Ge₂SiSn (Cm) was studied in DFT (r2SCAN) (remark: doubtful: it includes the strain energy of another functional's geometry), where its mixing energy relative to SnSi₃ and SnGe₃ in the R3m structure equals 2.180 meV/atom.